{"compound": "low-density amorphous InGaZnO₄ (5.53 g/cm³)", "system": "O atom (bonded to 1 In, 1 Ga and 2 Zn; 3.79 Å from the defect) at an O vacancy (charge +2; the missing O was bonded to 1 Ga and 2 Zn; nearest metals Zn at 2.3 Å, Ga at 2.3 Å, Ga at 3.0 Å, Zn at 3.2 Å and Ga at 3.8 Å)", "method": "DFT-r2SCAN", "remark": "such values missed their lab check; a learned potential made the glass; includes a lasting rearrangement of the glass", "electric quadrupole coupling constant C_Q of the O-17 nucleus [MHz]": 2.22, "η_Q": 0.50}